Simulation summary

bare (0001) β-Si₃N₄, C atom (bonded to H, 2 C and Ru; one of 7 alike) of intact adsorbed RuCp2, coverage 0.67 × 10¹⁴ cm⁻²
functional: r²SCAN on r²SCAN+rVV10 geometries
remark: the surface is metastable, as it has a lower form; partly dissociated, with a bond stretched by over 18%
Bader effective charge of carbon in the ground state: -0.12 e
final-state Bader charge of C, including the core-hole charge: -1.19 e
number of electrons gained by the adsorbate on core-hole formation from Bader analysis, which overestimates the charge transfer: 0.34
full span of initial-state C 1s XPS shifts within the set of like atoms (highest − lowest): 0.73 eV

bixbyite indium oxide (Ia3̄), gallium substitutional on indium adjacent to a nitrogen substitutional on oxygen (Ga_In–N_O), charge 0, spin 1/2, on the In site with 6 O at a mean 2.19 Å, about C1 symmetry, nucleus: N with 1 Ga at 2.00 Å and 3 In at 2.18 to 2.49 Å, part of the defect and with the most spin
functional: PBEsol on HSE06 geometries
¹⁴N isotropic hyperfine coupling constant: 20.7 MHz
dipolar hyperfine coupling T of ¹⁴N (A∥ = A_iso + 2T): 32.3 MHz
quadrupolar coupling constant CQ for nitrogen-14: 4.20 MHz
spin density integrated over the atom's Voronoi cell: 0.736 electrons

hydroxyl-covered anatase TiO₂(001) with a terminal OH density of 4.7 × 10¹⁴ cm⁻², surface Ti atom (bonded to 5 O, and to O of the adsorbate; 1.5 Å below the adsorbate-free surface's top heavy atom) beside the adsorbed product of the step O-TiBr3* + H2O → O-TiBr2(OH)* + HBr (earlier: TiBr4 binds at O-H and loses Br as HBr), coverage 0.78 × 10¹⁴ cm⁻²
functional: r²SCAN+rVV10
remark: the real surface's full reconstruction is left out; the product may have lower forms
shortest Ti-O bond distance: 1.82 angstrom
largest bond length d(Ti–O): 2.09 angstrom
surface–adsorbate Ti–O bond length: 1.96 angstrom

amorphous In-Zn-O with In:Zn = 1:1, O atom (bonded to 3 In and 1 Zn; 3.37 Å from the defect) at interstitial H (charge -1; as a hydroxyl; nearest metals In at 2.6 Å, In at 2.7 Å, In at 3.2 Å, In at 3.2 Å and In at 3.4 Å)
functional: r²SCAN
remark: such values missed their lab check; a learned potential made the glass; it may ionize in a larger cell; metals trap two of the electrons, and in HSE06 such forms are almost never as stable as charge +1
¹⁷O quadrupolar coupling constant C_Q: -2.60 MHz
quadrupole asymmetry parameter η: 0.44

gas-phase dissociation ScCl3(NMe3) → ScCl3 + NMe3
functional: B2GP-PLYP-D3(BJ)//ωB97X-D3(BJ)
remark: not checked against measurements
D_0: 1.97 eV

Ni2Si (Pnma), Hf on Si's site, rich limits set by the pure elements or spontaneous vacancies, ignoring other compounds
functional: PBEsol on r²SCAN geometries
remark: not checked against measurements
dissolution energy of Hf from bulk Hf (Ni-rich): -0.69 eV
dissolution energy of Hf from bulk Hf (Si-rich): 1.18 eV

CH₂CHNCH₂ on Al-terminated Ni₂Al₃(101̄1)
functional: optB88-vdW//rev-vdW-DF2
remark: the same calculation in rev-vdW-DF2 missed its lab check
adsorption energy ΔE_ads (exothermic negative): -3.30 eV
reaction energy to form it from the gases CH₄, NH₃ and H₂: 1.63 eV

cleavage of the Ge-H bond of GeH₂(SiH₃)-H (a cluster model of SiGe) by OH⁻ with N(CH₃)₄⁺ in aqueous solution, microsolvated by 3 additional H2O, c(preassociated etchant) = 1 mol/L, direct path without an adduct
functional: LC-ωPBE-D3(BJ)/SMD//B3LYP-D4
remark: this method missed its lab check; no saddle was found, so a constrained structure stands in for it
free energy ΔG at 25 °C of the first activated complex, in which Ge-O forms as Ge-H breaks, taking the separated reactants as zero: 119.3 kJ/mol